{"compound": "a-Ga-Zn-O (cation ratio Ga:Zn = 1:2)", "system": "O atom (neighbours Ga at 1.80 Å (which has 4 O), Zn at 1.91 Å (4 O), Zn at 1.92 Å (4 O)), non-defective cell, melt-quench realization 5", "method": "HSE06 ΔSCF on r2SCAN geometries", "remark": "not checked against measurements; a learned potential made the glass", "O 1s core-level binding energy shift relative to the O average in the defect-free film [eV]": -0.77}
{"compound": "bare 2×2-reconstructed Si(111) containing adatoms and rest atoms, following chlorine adsorption to 15.6 × 10¹⁴ cm⁻²", "system": "removal of one surface atom as SiCl2(g), 1.53 nm² supercell", "method": "RPBE//r2SCAN+rVV10", "remark": "not checked against measurements; a rebuilt layer, which a real surface needn't reach; an upper bound", "energy required for removal at the least strongly held site found, any ligands being taken from the surface [eV]": 0.63}